DFT results

With DFT-r2SCAN, we obtain for RbNbV2O8 [Pnma] a per-atom electron population of the occupied Rb(4p) states of 6.0, a normalized first moment of the occupied Rb 4p projected density of states about the VBM of -8.08 eV, a per-atom electron population of the occupied Nb(4d) states of 2.4, a normalized first moment of the occupied Nb 4d projected density of states about the VBM of -3.62 eV, a per-atom electron population of the occupied V(3d) states of 2.9 and a normalized first moment of the occupied V 3d projected density of states about the VBM of -2.81 eV.
Calculations on Ba3WP4 [Pbca] with r²SCAN+rVV10 yield a per-atom electron population of the occupied Ba(5p) states of 6.0, a normalized first moment of the occupied Ba 5p projected density of states about the VBM of -13.04 eV, a per-atom electron population of the occupied W(5d) states of 4.9, a per-atom electron population of the occupied P(3p) states of 4.3 and a normalized first moment of the occupied P 3p projected density of states about the VBM of -1.78 eV.
Calculations on LaMg3Sb3 [R-3] with r²SCAN+rVV10 yield a per-atom electron population of the occupied La(5d) states of 2.0, a per-atom electron population of the occupied La(4f) states of 0.2, a normalized first moment of the occupied La 4f projected density of states about the VBM of -1.13 eV, a per-atom electron population of the occupied Sb(5s) states of 1.7, a normalized first moment of the occupied Sb 5s projected density of states about the VBM of -8.84 eV and a per-atom electron population of the occupied Sb(5p) states of 4.5.
Calculations on Ba$_{5}$Te$_{4}$I [No. 71] with r²SCAN+rVV10 yield a per-atom electron population of the occupied I(5p) states of 5.7 and an I 5p-band center vs. E$_{F}$ (occupied states) of -5.63 eV.
Calculations on K3Sm(BO3)2 [Pnma] with DFT-r2SCAN yield a per-atom electron population of the occupied O(2p) states of 5.0 and a normalized first moment of the occupied O 2p projected density of states about the VBM of -2.49 eV.
With DFT-r2SCAN, we obtain for Sc6Sn2Si [P-62m] a per-atom electron population of the occupied Sc(3d) states of 1.9, a Sc 3d-band center vs. E$_{F}$ (occupied states) of -1.57 eV, a per-atom electron population of the occupied Sn(5s) states of 1.4, a Sn 5s-band center vs. E$_{F}$ (occupied states) of -7.77 eV, a per-atom electron population of the occupied Sn(5p) states of 3.5 and a Sn 5p-band center vs. E$_{F}$ (occupied states) of -2.39 eV.
With DFT-r2SCAN, we obtain for Rh$_{2}$InSi [No. 63] a per-atom electron population of the occupied Si(3p) states of 2.5 and a Si 3p-band center vs. E$_{F}$ (occupied states) of -4.74 eV.
Calculations on VRh4Zn3 [Pmmm] with DFT-r2SCAN yield a per-atom electron population of the occupied V(3d) states of 3.7, a V 3d-band center vs. E$_{F}$ (occupied states) of -2.94 eV, a per-atom electron population of the occupied Rh(4d) states of 8.6, a Rh 4d-band center vs. E$_{F}$ (occupied states) of -2.62 eV, a per-atom electron population of the occupied Zn(3d) states of 10 and a Zn 3d-band center vs. E$_{F}$ (occupied states) of -7.00 eV.
Calculations on C$_{20}$H$_{13}$F$_{3}$N$_{2}$O$_{2}$ [No. 2] with r²SCAN+rVV10 yield a per-atom electron population of the occupied C(2p) states of 2.7, a normalized first moment of the occupied C 2p projected density of states about the VBM of -4.91 eV, a per-atom electron population of the occupied H(1s) states of 0.7, a normalized first moment of the occupied H 1s projected density of states about the VBM of -5.71 eV, a per-atom electron population of the occupied O(2p) states of 4.5 and a normalized first moment of the occupied O 2p projected density of states about the VBM of -3.33 eV.
Calculations on V$_{5}$Se$_{4}$ [No. 12] with DFT-r2SCAN yield a per-atom electron population of the occupied V(3d) states of 3.9, a V 3d-band center vs. E$_{F}$ (occupied states) of -2.27 eV, a per-atom electron population of the occupied Se(4p) states of 4.7 and a Se 4p-band center vs. E$_{F}$ (occupied states) of -4.77 eV.
With DFT-r2SCAN, we obtain for Ba$_{4}$PtTi$_{3}$O$_{12}$ [No. 156] a per-atom electron population of the occupied O(2p) states of 5.1 and a normalized first moment of the occupied O 2p projected density of states about the VBM of -3.02 eV.
With DFT-r2SCAN, we obtain for Cs$_{3}$K$_{2}$TlF$_{6}$ [No. 12] a per-atom electron population of the occupied Cs(5p) states of 5.9, a normalized first moment of the occupied Cs 5p projected density of states about the VBM of -6.58 eV, a per-atom electron population of the occupied K(3p) states of 6.0, a normalized first moment of the occupied K 3p projected density of states about the VBM of -11.27 eV, a per-atom electron population of the occupied Tl(6s) states of 1.8 and a normalized first moment of the occupied Tl 6s projected density of states about the VBM of -2.54 eV.
Calculations on HfNb$_{6}$Mo$_{2}$ [No. 12] with DFT-r2SCAN yield a per-atom electron population of the occupied Hf(5d) states of 2.9, a Hf 5d-band center vs. E$_{F}$ (occupied states) of -1.76 eV, a per-atom electron population of the occupied Nb(4d) states of 4.2, a Nb 4d-band center vs. E$_{F}$ (occupied states) of -1.80 eV, a per-atom electron population of the occupied Mo(4d) states of 5.3 and a Mo 4d-band center vs. E$_{F}$ (occupied states) of -1.85 eV.
With r²SCAN+rVV10, we obtain for C$_{16}$H$_{13}$ClO$_{2}$ [No. 1] a per-atom electron population of the occupied C(2p) states of 2.8, a normalized first moment of the occupied C 2p projected density of states about the VBM of -4.42 eV, a per-atom electron population of the occupied H(1s) states of 0.7, a normalized first moment of the occupied H 1s projected density of states about the VBM of -5.46 eV, a per-atom electron population of the occupied O(2p) states of 4.7 and a normalized first moment of the occupied O 2p projected density of states about the VBM of -3.25 eV.
With r²SCAN+rVV10, we obtain for SnBiAs [No. 12] a per-atom electron population of the occupied Sn(5s) states of 1.5, a Sn 5s-band center vs. E$_{F}$ (occupied states) of -6.86 eV, a per-atom electron population of the occupied Sn(5p) states of 2.3, a per-atom electron population of the occupied Bi(6s) states of 1.9, a Bi 6s-band center vs. E$_{F}$ (occupied states) of -10.56 eV and a per-atom electron population of the occupied Bi(6p) states of 2.9.
Calculations on Sc$_{2}$MnAl$_{3}$ [No. 194] with DFT-r2SCAN yield a per-atom electron population of the occupied Sc(3d) states of 1.9, a Sc 3d-band center vs. E$_{F}$ (occupied states) of -1.59 eV, a per-atom electron population of the occupied Mn(3d) states of 5.6, a Mn 3d-band center vs. E$_{F}$ (occupied states) of -2.97 eV, a per-atom electron population of the occupied Al(3p) states of 2.6 and an Al 3p-band center vs. E$_{F}$ (occupied states) of -3.14 eV.
With DFT-r2SCAN, we obtain for YAuOSe [No. 129] a per-atom electron population of the occupied Se(4p) states of 4.7 and a normalized first moment of the occupied Se 4p projected density of states about the VBM of -2.51 eV.
Calculations on RbMnNpO$_{6}$ [No. 149] with r²SCAN+U yield a per-atom electron population of the occupied Np(5f) states of 3.5, a normalized first moment of the occupied Np 5f projected density of states about the VBM of -2.19 eV, a per-atom electron population of the occupied O(2p) states of 4.6 and a normalized first moment of the occupied O 2p projected density of states about the VBM of -2.54 eV.
With DFT-r2SCAN, we obtain for PbHF$_{3}$ [No. 11] a per-atom electron population of the occupied Pb(6s) states of 1.9, a normalized first moment of the occupied Pb 6s projected density of states about the VBM of -4.26 eV, a per-atom electron population of the occupied Pb(6p) states of 0.7, a normalized first moment of the occupied Pb 6p projected density of states about the VBM of -3.31 eV, a per-atom electron population of the occupied H(1s) states of 0.3 and a normalized first moment of the occupied H 1s projected density of states about the VBM of -6.85 eV.
Calculations on BaW$_{4}$O$_{12}$ [No. 229] with r²SCAN+U yield a per-atom electron population of the occupied Ba(5p) states of 5.8, a Ba 5p-band center vs. E$_{F}$ (occupied states) of -12.16 eV, a per-atom electron population of the occupied W(5d) states of 3.1, a W 5d-band center vs. E$_{F}$ (occupied states) of -5.99 eV, a per-atom electron population of the occupied O(2p) states of 4.9 and an O 2p-band center vs. E$_{F}$ (occupied states) of -4.98 eV.
Calculations on SrCaAu2Sb2 [P-3m1] with r²SCAN+rVV10 yield a per-atom electron population of the occupied Au(5d) states of 9.8, an Au 5d-band center vs. E$_{F}$ (occupied states) of -5.48 eV, a per-atom electron population of the occupied Sb(5s) states of 1.7, a Sb 5s-band center vs. E$_{F}$ (occupied states) of -10.28 eV, a per-atom electron population of the occupied Sb(5p) states of 4.4 and a Sb 5p-band center vs. E$_{F}$ (occupied states) of -3.36 eV.
With DFT-r2SCAN, we obtain for YAgGa [No. 187] a per-atom electron population of the occupied Ga(4p) states of 2.6 and a Ga 4p-band center vs. E$_{F}$ (occupied states) of -2.17 eV.
Calculations on WC-type VN [P-6m2] with DFT-r2SCAN yield a per-atom electron population of the occupied V(3d) states of 3.5, a V 3d-band center vs. E$_{F}$ (occupied states) of -2.86 eV, a per-atom electron population of the occupied N(2p) states of 4.1 and a N 2p-band center vs. E$_{F}$ (occupied states) of -4.99 eV.
With DFT-r2SCAN, we obtain for VCoRu$_{2}$ [No. 123] a per-atom electron population of the occupied V(3d) states of 3.8, a V 3d-band center vs. E$_{F}$ (occupied states) of -2.30 eV, a per-atom electron population of the occupied Co(3d) states of 7.7, a Co 3d-band center vs. E$_{F}$ (occupied states) of -2.31 eV, a per-atom electron population of the occupied Ru(4d) states of 7.3 and a Ru 4d-band center vs. E$_{F}$ (occupied states) of -3.05 eV.
With r²SCAN+rVV10, we obtain for C$_{6}$H$_{4}$AgNO$_{2}$ [No. 14] a per-atom electron population of the occupied N(2p) states of 3.6, a normalized first moment of the occupied N 2p projected density of states about the VBM of -5.27 eV, a per-atom electron population of the occupied H(1s) states of 0.7 and a normalized first moment of the occupied H 1s projected density of states about the VBM of -6.45 eV.
With DFT-r2SCAN, we obtain for CuAgAu [No. 11] a per-atom electron population of the occupied Cu(3d) states of 9.8, a Cu 3d-band center vs. E$_{F}$ (occupied states) of -2.52 eV, a per-atom electron population of the occupied Ag(4d) states of 9.9, an Ag 4d-band center vs. E$_{F}$ (occupied states) of -4.78 eV, a per-atom electron population of the occupied Au(5d) states of 9.8 and an Au 5d-band center vs. E$_{F}$ (occupied states) of -4.67 eV.
Calculations on PdRhO4 [Fdd2] with DFT-r2SCAN yield a per-atom electron population of the occupied Pd(4d) states of 7.9, a Pd 4d-band center vs. E$_{F}$ (occupied states) of -4.44 eV, a per-atom electron population of the occupied Rh(4d) states of 6.9, a Rh 4d-band center vs. E$_{F}$ (occupied states) of -3.63 eV, a per-atom electron population of the occupied O(2p) states of 4.8 and an O 2p-band center vs. E$_{F}$ (occupied states) of -4.23 eV.
With DFT-r2SCAN, we obtain for La5Si2C2 [Pbam] a per-atom electron population of the occupied La(5d) states of 2.1, a La 5d-band center vs. E$_{F}$ (occupied states) of -2.05 eV, a per-atom electron population of the occupied La(4f) states of 0.2, a La 4f-band center vs. E$_{F}$ (occupied states) of -1.52 eV, a per-atom electron population of the occupied Si(3p) states of 3.1 and a Si 3p-band center vs. E$_{F}$ (occupied states) of -1.55 eV.
With DFT-r2SCAN, we obtain for La$_{2}$MgIn [No. 47] a per-atom electron population of the occupied In(5p) states of 2.2 and an In 5p-band center vs. E$_{F}$ (occupied states) of -1.35 eV.
With r²SCAN+rVV10, we obtain for C$_{10}$H$_{11}$NO$_{4}$S [No. 2] a per-atom electron population of the occupied N(2p) states of 1.9, a normalized first moment of the occupied N 2p projected density of states about the VBM of -8.15 eV, a per-atom electron population of the occupied S(3p) states of 4.0 and a normalized first moment of the occupied S 3p projected density of states about the VBM of -1.98 eV.
With DFT-r2SCAN, we obtain for La3CoGa3Sn2 [P-62m] a per-atom electron population of the occupied Ga(4s) states of 1.2, a Ga 4s-band center vs. E$_{F}$ (occupied states) of -6.10 eV, a per-atom electron population of the occupied Ga(4p) states of 2.0, a Ga 4p-band center vs. E$_{F}$ (occupied states) of -2.77 eV, a per-atom electron population of the occupied Sn(5s) states of 1.3 and a Sn 5s-band center vs. E$_{F}$ (occupied states) of -7.17 eV.
Calculations on C16H16ClMnN2O3 [P21] with r²SCAN+rVV10 yield a per-atom electron population of the occupied N(2p) states of 3.5, a normalized first moment of the occupied N 2p projected density of states about the VBM of -5.37 eV, a per-atom electron population of the occupied H(1s) states of 0.7, a normalized first moment of the occupied H 1s projected density of states about the VBM of -6.42 eV, a per-atom electron population of the occupied Mn(3d) states of 5.0 and a normalized first moment of the occupied Mn 3d projected density of states about the VBM of -3.03 eV.